I-substituted H/4H-SiC(0001) (one H atop each outermost Si, 12.2 H per nm² replaced), reaction H(surface) + 1/2 I2(g) → I(surface) + 1/2 H2(g), in-plane supercell area: 0.98 nm2; RPBE//r2SCAN+rVV10 (remark: r2SCAN+rVV10 missed its lab check on metals; a rebuilt layer, which a real surface needn't reach; on the hexagonally stacked one of this polytype's two terraces); ΔEr averaged over coverage from 0 to this value 1.04 eV
diamond(111), with one H on each top C atom, after replacing 9.1 H per nm² by F, reaction H(surface) + HF(g) → F(surface) + H2(g), 0.88 nm² cell; r2SCAN+rVV10 (remark: this method missed its lab check on metals); ΔEr averaged over coverage from 0 to this value 0.79 eV; average ΔE of reaction over the coverage range from 4.6 per nm² to the present coverage 0.94 eV